Calculated properties

Within GGA-PBE, Ga$_{2}$Al$_{3}$P$_{2}$As$_{3}$ (R3m) is found to have a direction-averaged hole mass m$_{h}$ (harmonic mean) of 0.210 m_e.

Sc4InN5 (I4/mmm) (+1.5% biaxial strain in the (001) plane) was studied in GGA-PBE (remark: doubtful: the gap is so narrow that the bands may be inverted), where its direction-averaged hole mass m$_{h}$ (harmonic mean) equals 0.364 m_e.

Within AM05+U, tetragonal strontium titanium trioxide (I4/mcm) ((001) plane strained biaxially by -3%, remaining dimensions unchanged) (remark: doubtful) is found to have a direction-averaged hole mass m$_{h}$ (harmonic mean) of 1.676 m_e.

Within PBE+D3, Sn3GeSi2N8 (Pm) (-3.6% biaxial strain in the (001) plane) (remark: doubtful) is found to have a direction-averaged hole mass m$_{h}$ (harmonic mean) of 1.495 m_e.

ScInN2 (Pna21) was studied in GGA-PBEsol (remark: doubtful), where its direction-averaged hole mass m$_{h}$ (harmonic mean) equals 2.646 m_e.

Within r²SCAN, Sr$_{2}$ZrTiO$_{6}$ (Amm2) (relaxed from orthorhombic Amm2) (remark: doubtful) is found to have a direction-averaged hole mass m$_{h}$ (harmonic mean) of 1.357 m_e.

Within GGA-PBE, Cu$_{3}$In$_{2}$AlO$_{6}$ (C2/m) (remark: doubtful) is found to have a direction-averaged hole mass m$_{h}$ (harmonic mean) of 3.047 m_e.

Within r²SCAN, SnSi$_{2}$ (Imm2) is found to have a direction-averaged hole mass m$_{h}$ (harmonic mean) of 0.152 m_e.

YScAl$_{4}$N$_{6}$ (Cm) was studied in r²SCAN, where its direction-averaged hole mass m$_{h}$ (harmonic mean) equals 0.506 m_e.

Li$_{2}$TaNbO$_{6}$ (R$\bar{3}$) was studied in r²SCAN, where its direction-averaged hole mass m$_{h}$ (harmonic mean) equals 1.849 m_e.

Within optB86b-vdW, aluminum orthoniobate (P$\bar{4}$m2) (remark: doubtful) is found to have a direction-averaged hole mass m$_{h}$ (harmonic mean) of 1.052 m_e.

In$_{5}$AlP$_{6}$ (P$\bar{4}$m2) (+2.4% strain along the [001] axis, no transverse cell relaxation) was studied in WC, where its direction-averaged hole mass m$_{h}$ (harmonic mean) equals 0.121 m_e.

Within r²SCAN, Sr2HfZrO6 (P4/m) is found to have a direction-averaged hole mass m$_{h}$ (harmonic mean) of 1.240 m_e.

AlB$_{5}$N$_{6}$ (R32) (under biaxial strain of -2% in the (0001) plane) was studied in PBE+D3(BJ), where its direction-averaged hole mass m$_{h}$ (harmonic mean) equals 0.984 m_e, its E(ε) − E(0) equals 25.26 meV/atom and its mean in-plane stress (negative in compression) equals -22.08 GPa.

Within GGA-PBEsol, HfSi$_{3}$O$_{8}$ (P3) (at a pressure of 1.5 GPa) is found to have a direction-averaged hole mass m$_{h}$ (harmonic mean) of 2.257 m_e.

GeSc$_{2}$Se$_{2}$Te$_{2}$ (I$\bar{4}$m2) (under biaxial strain of -2.4% in the (001) plane) was studied in TASK, where its direction-averaged hole mass m$_{h}$ (harmonic mean) equals 0.150 m_e.